Computed values

When the gas-phase dissociative ionization e⁻ + AsCl2(OEt) → AsCl2⁺ + OEt + 2 e⁻ is calculated with r2SCAN-D4//ωB97X-D3(BJ) (remark: not checked against measurements; a structure keeps a stray imaginary mode), the thermochemical threshold at 0 K is 11.63 eV.